DFT results

- BeTe (F-43m), Sb on Te's site: r2SCAN+rVV10, against HSE06's band edges acceptor level above the VBM 0.66 eV, depth of the deepest CTL from the closest band edge 0.66 eV
- AgMgAlS<sub>3</sub> (Cc, monoclinic), P<sub>S</sub>: r2SCAN+rVV10, against HSE06's band edges acceptor level above the VBM 1.40 eV, depth of the deepest CTL from the closest band edge 1.40 eV
- β-HfNBr, Se<sub>Br</sub>: r2SCAN+rVV10, against HSE06's band edges acceptor level above the VBM 0.87 eV, depth of the deepest CTL from the closest band edge 0.87 eV, peak emission energy E<sub>em</sub> of the defect 1.29 eV, classical barrier for nonradiative carrier capture 0.66 eV
- BAs (R3m, rhombohedral), H<sub>i</sub>: r2SCAN, against HSE06's band edges acceptor level above the VBM 0.67 eV, depth of the deepest CTL from the closest band edge 0.67 eV, E<sub>f</sub>(H_i⁺, E<sub>F</sub> = E<sub>VBM</sub>) 2.62 eV
- ordered LaGa<sub>0.5</sub>Al<sub>0.5</sub>O<sub>3</sub> (R-3, rhombohedral), Ca<sub>La</sub>: r2SCAN, against HSE06's band edges acceptor level above the VBM 0.70 eV, depth of the deepest CTL from the closest band edge 0.70 eV
- Rb2TlAs2Cl9 (P-3m1), S on Cl's site: r2SCAN+rVV10, against HSE06's band edges acceptor level above the VBM 0.72 eV, depth of the deepest CTL from the closest band edge 0.72 eV, classical barrier for nonradiative carrier capture 1.08 eV
- Na2Y14IrO14I14Br5 (P-1), Ca on Y's site: r2SCAN, against HSE06's band edges acceptor level above the VBM 0.50 eV, depth of the deepest CTL from the closest band edge 0.50 eV, acceptor-related emission peak energy 1.56 eV, classical barrier for nonradiative carrier capture 2.05 eV
- ilmenite-type TiSnO3 (R-3), N on O's site: a hydrogen-like model (on r2SCAN+rVV10's band mass) (remark: a hydrogen-like estimate) acceptor level above the VBM 0.01 eV, depth of the deepest CTL from the closest band edge 0.01 eV
- CdZn<sub>2</sub>BeS<sub>4</sub> (I-42m, tetragonal), P<sub>S</sub>: r2SCAN+rVV10, against HSE06's band edges acceptor level above the VBM 1.18 eV, depth of the deepest CTL from the closest band edge 1.18 eV, acceptor-related emission peak energy 1.98 eV, classical barrier for nonradiative carrier capture 2.65 eV
- GaB<sub>4</sub>As<sub>5</sub> (I-4, tetragonal), Be<sub>B</sub>: a hydrogen-like model (on r2SCAN+rVV10's band mass) (remark: a hydrogen-like estimate) acceptor level above the VBM 0.05 eV, depth of the deepest CTL from the closest band edge 0.05 eV
- Li<sub>3</sub>Bi (Pm-3m, cubic), H<sub>i</sub>: r2SCAN, against HSE06's band edges acceptor level above the VBM 1.13 eV, depth of the deepest CTL from the closest band edge 0.70 eV, E<sub>f</sub>(H_i⁺, E<sub>F</sub> = E<sub>VBM</sub>) 0.72 eV
- Ca<sub>3</sub>PbO (P6<sub>3</sub>/mmc, hexagonal), H<sub>i</sub>: a hydrogen-like model (on r2SCAN's band mass) (remark: a hydrogen-like estimate) acceptor level above the VBM 0.00 eV, depth of the deepest CTL from the closest band edge 0.00 eV
- Bi3SeBr7 (P3m1), Pb on Bi's site: r2SCAN+rVV10, against HSE06's band edges acceptor level above the VBM 0.95 eV, depth of the deepest CTL from the closest band edge 0.95 eV, acceptor-related emission peak energy 1.36 eV, classical barrier for nonradiative carrier capture 0.79 eV
- Al<sub>5</sub>As<sub>3</sub>Se<sub>3</sub> (Pmc2<sub>1</sub>, orthorhombic), Ge<sub>As</sub>: r2SCAN+rVV10, against HSE06's band edges acceptor level above the VBM 0.67 eV, depth of the deepest CTL from the closest band edge 0.67 eV, acceptor-related emission peak energy 1.92 eV
- CuMg<sub>4</sub>Zn<sub>12</sub>Be<sub>2</sub>AlTe<sub>20</sub> (I-4, tetragonal), Li<sub>Zn</sub>: r2SCAN, against HSE06's band edges acceptor level above the VBM 0.45 eV, depth of the deepest CTL from the closest band edge 0.45 eV, acceptor-related emission peak energy 1.74 eV, classical barrier for nonradiative carrier capture 6.05 eV
- ZnAlON (P4<sub>2</sub>/m, tetragonal), Be<sub>Al</sub>: r2SCAN, against HSE06's band edges acceptor level above the VBM 1.48 eV, depth of the deepest CTL from the closest band edge 1.48 eV